DFT results

With SevenNet-l3i5 (machine-learned potential), we obtain for HCdOF [Pnma] a lowest optical-branch frequency at the BZ center (negative for an imaginary mode) of 45.06 cm^-1.

With GGA-PBEsol, we obtain for magnesium orthogermanate [Fd-3m, #227] (+3.6% [001] uniaxial strain, lateral dimensions fixed) a strain energy of 10.11 meV atom⁻¹ and a stress along the uniaxial loading direction (positive for tension) of 9.054 GPa.

Calculations on MoPt intermetallic [P4/nmm, #129] with HSE yield a mean atomic volume of 15.2 Å³/atom.

With r²SCAN, we obtain for WPt2 [Immm] (at 12 GPa) a unit cell dimension a of 2.736 Å, a cell length b of 3.917 Å, a cell length c of 8.199 Å, a crystal density of 21.70 g/cm³, a mean NN distance of 2.700 Å and a shortest Pt–neighbor distance in the first coordination shell of 2.682 Å.

With r²SCAN, we obtain for PtAl [Pmmn] (remark: without LO-TO splitting) a highest Γ-point phonon frequency of 337 cm^-1.

Calculations on fcc rhodium with PBEsol+DMFT yield a maximum long-time d-shell magnetic moment in the paramagnetic phase of 0.136 Bohr magnetons, a max. d-shell μ_inst of 1.326 Bohr magnetons and a quasiparticle mass enhancement of 1.224.

Calculations on K3ScNb2O8 [P-3m1] with B3LYP+SOC yield a theoretical Eg^dir of 5.947 eV.

With r²SCAN, we obtain for Al4AsBi3 [R3m, #160] a crystal density of 5.651 g/cm³, a mean NN distance of 2.640 Å, a unit cell dimension a of 4.378 Å, a cell length c of 43.00 Å and an average of the 4 shortest interatomic distances from the Al site of 2.685 Å.

With r²SCAN, we obtain for ScPtAs [F-43m] a crystal density of 9.049 g/cm³, a mean NN distance of 2.658 Å, a unit cell dimension a of 6.137 Å and an average of the 8 shortest interatomic distances from the Pt site of 2.658 Å.

With r²SCAN, we obtain for GeSi5C2 [Pmm2] a unit cell dimension a of 3.464 Å, a cell length b of 3.472 Å, a cell length c of 9.896 Å, a crystal density of 3.308 g/cm³ and a mean NN distance of 2.098 Å.

Calculations on Cs2TiCl4Br2 [C2/m, #12] with vdW-DF2 yield a mean atomic volume of 32.6 Å³/atom.

With PET-MAD-S 1.6 (machine-learned potential), we obtain for aluminum thallium antimonide (AlTlSb2) [I-42d, #122] (lattice fixed to that of AlTlBi2) a lowest optical-branch frequency at the BZ center (negative for an imaginary mode) of 40.87 cm^-1.